Simulation summary

According to r2SCAN+rVV10 on rescaled r2SCAN geometries, N trapped at a vacancy in Al (Fm-3m) (vacancies in equilibrium, under 1 bar each of NH3 and H2, if no compound forms) (remark: not checked against measurements; a site further from the vacancy may bind it more; beyond the dilute limit, so only a formal value) has a log10 of the solubility in N atoms per host atom (800 °C) of -0.1. At the DFT-PBEsol level, Mg-Sn co-doped wurtzite AlN with 4.17% Mg and 4.17% Sn on the cation sites (fully relaxed, one Al₄₄Mg₂Sn₂N₄₈ SQS, uniform switching through the layered hexagonal (P6_3/mmc) structure) (remark: not checked against measurements) shows a switching barrier of 197.1 meV per formula unit, an energy of the reversed state relative to the start, with the dopants left in place of 2.3 meV per formula unit and a spontaneous polarization (half the charge switched along c) of 131.7 μC/cm². At the r2SCAN molecular dynamics level, one impact of a neutral 6.8 eV Xe atom on clean Pt(111) (polar angle of incidence 30°, impact parameters of 1.27 Å and 1.59 Å with respect to two first-layer Pt atoms, surface temperature 0 K, depth counted downward from the top host atom) (remark: one trajectory, not a mean) shows a gain in potential energy (at 120.9 fs) of 2.56 eV, a gain in potential energy (at 156.9 fs) of 2.74 eV, a gain in potential energy (at 192.9 fs) of 2.60 eV, a gain in potential energy (at 228.9 fs) of 2.57 eV, a gain in potential energy (at 300.9 fs) of 2.05 eV and a gain in potential energy (at 336.9 fs) of 1.42 eV. According to DFT-HSE06, the Mg_Si-Hᵢ complex in alpha-quartz silica (charge 0, spin 1/2, about C1 symmetry, nucleus: O with 1 Si at 1.62 Å and 1 Mg at 1.87 Å, 2.61 Å from the atom with the most spin) has a principal ¹⁷O hyperfine value (smallest in size) of 33.3 MHz, a principal ¹⁷O hyperfine value (middle in size) of 34.4 MHz, a principal ¹⁷O hyperfine value (largest in size) of -185 MHz and a core-polarization part of the isotropic ¹⁷O hyperfine coupling of 61.1 MHz.